First-principles data

Formula & Space group & Case & Theory & Result \\
\hline
beryllium telluride (BeTe) & #216 & carriers: holes, per-atom: 0.1 & r²SCAN & r2SCAN superconducting transition temperature at a doping of 0.1 holes per atom 0.7 K; T_c (anisotropic, r2SCAN, 0.1 holes/atom) 0.6 K; EPC constant λ at a p-type doping level of 0.1 holes/atom (r2SCAN) 0.40; r2SCAN logarithmically averaged phonon energy ħω_log at a doping of 0.1 holes per atom 21.6 meV \\
Bi2S3 & R-3m & carriers: holes, per-atom: 0.1 & r²SCAN & r2SCAN superconducting transition temperature at a doping of 0.1 holes per atom 5.5 K; T_c (anisotropic, r2SCAN, 0.1 holes/atom) 6.0 K; EPC constant λ at a p-type doping level of 0.1 holes/atom (r2SCAN) 0.77; r2SCAN logarithmically averaged phonon energy ħω_log at a doping of 0.1 holes per atom 11.4 meV \\
AgBaLiSiTe4 & #82 & carriers: holes, per-atom: 0.1 & r²SCAN & r2SCAN superconducting transition temperature at a doping of 0.1 holes per atom 2.2 K; T_c (anisotropic, r2SCAN, 0.1 holes/atom) 2.5 K; EPC constant λ at a p-type doping level of 0.1 holes/atom (r2SCAN) 0.68; r2SCAN logarithmically averaged phonon energy ħω_log at a doping of 0.1 holes per atom 7.0 meV \\
yttrium sulfide (Y2S3) & #62 & carriers: holes, per-atom: 0.1 & r²SCAN & r2SCAN superconducting transition temperature at a doping of 0.1 holes per atom 1.3 K; T_c (anisotropic, r2SCAN, 0.1 holes/atom) 1.2 K; EPC constant λ at a p-type doping level of 0.1 holes/atom (r2SCAN) 0.45; r2SCAN logarithmically averaged phonon energy ħω_log at a doping of 0.1 holes per atom 16.9 meV \\
Mg4SnGeS6 & P-3m1 & carriers: holes, per-atom: 0.1 & r²SCAN & r2SCAN superconducting transition temperature at a doping of 0.1 holes per atom 12.3 K; T_c (anisotropic, r2SCAN, 0.1 holes/atom) 12.9 K; EPC constant λ at a p-type doping level of 0.1 holes/atom (r2SCAN) 1.04; r2SCAN logarithmically averaged phonon energy ħω_log at a doping of 0.1 holes per atom 14.1 meV \\
BiLi2SbSe4 & #166 & carriers: holes, per-atom: 0.1 & r²SCAN & r2SCAN superconducting transition temperature at a doping of 0.1 holes per atom 14.1 K; T_c (anisotropic, r2SCAN, 0.1 holes/atom) 15.0 K; EPC constant λ at a p-type doping level of 0.1 holes/atom (r2SCAN) 2.43; r2SCAN logarithmically averaged phonon energy ħω_log at a doping of 0.1 holes per atom 5.7 meV \\
KHg2NbMo2Te3Se3 & P31m & carriers: holes, per-atom: 0.1 & r²SCAN & r2SCAN superconducting transition temperature at a doping of 0.1 holes per atom 9.5 K; T_c (anisotropic, r2SCAN, 0.1 holes/atom) 9.9 K; EPC constant λ at a p-type doping level of 0.1 holes/atom (r2SCAN) 1.04; r2SCAN logarithmically averaged phonon energy ħω_log at a doping of 0.1 holes per atom 11.0 meV \\
ZnCd2BeAs8 & #21 & carriers: holes, per-atom: 0.1 & r²SCAN & r2SCAN superconducting transition temperature at a doping of 0.1 holes per atom 14.3 K; T_c (anisotropic, r2SCAN, 0.1 holes/atom) 14.2 K; EPC constant λ at a p-type doping level of 0.1 holes/atom (r2SCAN) 1.52; r2SCAN logarithmically averaged phonon energy ħω_log at a doping of 0.1 holes per atom 9.5 meV \\
LaHS & P-6m2 & carriers: holes, per-atom: 0.1 & r²SCAN & r2SCAN superconducting transition temperature at a doping of 0.1 holes per atom 23.4 K; T_c (anisotropic, r2SCAN, 0.1 holes/atom) 25.7 K; EPC constant λ at a p-type doping level of 0.1 holes/atom (r2SCAN) 1.47; r2SCAN logarithmically averaged phonon energy ħω_log at a doping of 0.1 holes per atom 16.9 meV \\
Be2SiP2Se & I-4m2 & carriers: holes, per-atom: 0.1 & r²SCAN & r2SCAN superconducting transition temperature at a doping of 0.1 holes per atom 11.4 K; T_c (anisotropic, r2SCAN, 0.1 holes/atom) 12.2 K; EPC constant λ at a p-type doping level of 0.1 holes/atom (r2SCAN) 0.74 \\